First-principles data

## α-cristobalite SiO₂(101) with a surface NH₂ density of 4.9 nm⁻², Cl atom (in Cl3Hf; bonded to Hf; one of 3 alike) of the adsorbed product of the step N-H* + HfCl4 → N-HfCl3* + HCl, coverage = 0.61/nm2
r²SCAN ΔSCF on r²SCAN+rVV10 geometries results
remark: its lab check passed, but had no case like this; one of several forms of this termination; the surface is metastable, as it has a lower form; the product may have lower forms
Cl 2p3/2 core-level binding energy (CLBE, from the surface's pre-adsorption vacuum level, aligned to one measured peak): 202.44 eV

## bare, unpassivated (1̄11) surface of the monoclinic polymorph of HfO₂, Cl atom (bonded to 2 Hf of the surface) of reacted Si2Cl6 (split into Cl4Si2 (on Hf and O) and 2 × Cl (on Hf)), coverage = 0.76/nm2
HSE06 ΔSCF on r²SCAN+rVV10 geometries results
remark: its lab check passed, but had no case like this; other products may be lower
Cl 2p3/2 core-level binding energy (CLBE, from the surface's pre-adsorption vacuum level, aligned to one measured peak): 203.46 eV

## bare (0001)-oriented β-Si₃N₄ surface, Cl atom (bonded to Zr, and to Si of the surface; one of 3 alike) of intact adsorbed ZrCl4, coverage = 0.67/nm2
r²SCAN ΔSCF on r²SCAN+rVV10 geometries results
remark: its lab check passed, but had no case like this; the surface is metastable, as it has a lower form
Cl 2p3/2 core-level binding energy (CLBE, from the surface's pre-adsorption vacuum level, aligned to one measured peak): 205.36 eV

## (2×2)-O_hcp/Ru(0001) at θ_O = 0.25, Cl atom (in ClHSi; bonded to Si, and to Ru of the surface) of reacted SiH2Cl2 (split into ClHSi (on O and Ru), H (on Ru) and Cl (on Ru)), coverage = 0.99/nm2
RPBE ΔSCF on r²SCAN+rVV10 geometries results
remark: its lab check passed, but had no case like this; other products may be lower
Cl 2p3/2 BE (vs. EF, one-point calibration to experiment): 198.87 eV

## bare Ir(111) surface, Cl atom (in Cl3Hf; bonded to Hf, and to Ir of the surface) of the adsorbed product of the step HfCl4 → HfCl3* + Cl*, coverage = 0.98/nm2
RPBE ΔSCF on r²SCAN+rVV10 geometries results
remark: its lab check passed, but had no case like this; the product may have lower forms
Cl 2p3/2 BE (vs. EF, one-point calibration to experiment): 198.73 eV

## a-Al₂O₃ (7.2 OH/nm²), Cl atom (bonded to Mo; accepting 2 H bonds from O; one of 4 alike) of intact adsorbed MoOCl4, coverage = 0.90/nm2
r²SCAN ΔSCF on r²SCAN+rVV10 geometries results
remark: its lab check passed, but had no case like this; one small patch, and a learned potential made the glass; the surface is metastable, as it has a lower form; less sure, as electrons probably drifted into a level that the hole pulls down
Cl 2p3/2 core-level binding energy (CLBE, from the surface's pre-adsorption vacuum level, aligned to one measured peak): 204.18 eV

## Si(111) surface with each topmost Si atom capped by one OH, Cl atom (in ClMoO2; bonded to Mo) of the adsorbed product of the step O-H* + MoO2Cl2 → O-MoO2Cl* + HCl, coverage = 0.87/nm2
r²SCAN ΔSCF on r²SCAN+rVV10 geometries results
remark: its lab check passed, but had no case like this; an idealized termination; the product may have lower forms; less sure, as electrons probably drifted into a level that the hole pulls down
Cl 2p3/2 core-level binding energy (CLBE, from the surface's pre-adsorption vacuum level, aligned to one measured peak): 204.08 eV

## a-InGaZnO₄ (6.9 OH/nm²), Cl atom (bonded to Zn; accepting 2 H bonds from O) of intact adsorbed ZnCl2, coverage = 0.86/nm2
HSE06 ΔSCF on r²SCAN+rVV10 geometries results
remark: its lab check passed, but had no case like this; one small patch, and a learned potential made the glass; the surface is metastable, as it has a lower form; a bond of the surface opens
Cl 2p3/2 core-level binding energy (CLBE, from the surface's pre-adsorption vacuum level, aligned to one measured peak): 203.69 eV

## clean (010)-oriented NiSi surface (Pnma convention, b shorter than a and c), Cl atom (bonded to Si of the surface) of reacted GaCl3 (split into Cl2Ga (on Ni and Si) and Cl (on Si)), coverage = 0.89/nm2
RPBE ΔSCF on r²SCAN+rVV10 geometries results
remark: its lab check passed, but had no case like this; the thin slab distorts; the surface is metastable, as it has a lower form; other products may be lower
Cl 2p3/2 BE (vs. EF, one-point calibration to experiment): 198.48 eV

## O(2×1)/Mo(110) with threefold-hollow adsorption at θ_O = 0.5, Cl atom (in Cl3Ti; bonded to Ti) of the adsorbed product of the step TiCl4 → TiCl3* + Cl*, coverage = 0.89/nm2
RPBE ΔSCF on r²SCAN+rVV10 geometries results
remark: its lab check passed, but had no case like this; the product may have lower forms
Cl 2p3/2 BE (vs. EF, one-point calibration to experiment): 198.38 eV

## pristine NiAl (110) facet, Cl atom (bonded to Al and Ni of the surface) of reacted WCl6 (split into Cl4W (on Al and Ni) and 2 × Cl (on Al and Ni)), coverage = 1.08/nm2
RPBE ΔSCF on r²SCAN+rVV10 geometries results
remark: its lab check passed, but had no case like this; other products may be lower
Cl 2p3/2 BE (vs. EF, one-point calibration to experiment): 198.64 eV

## bare Co(0001) surface, Cl atom (in Cl2Si; bonded to Si) of reacted Si2Cl6 (split into Cl3Si2 (on Co) and 3 × Cl (on Co)), coverage = 1.19/nm2
RPBE ΔSCF on r²SCAN+rVV10 geometries results
remark: its lab check passed, but had no case like this; other products may be lower
Cl 2p3/2 BE (vs. EF, one-point calibration to experiment): 198.95 eV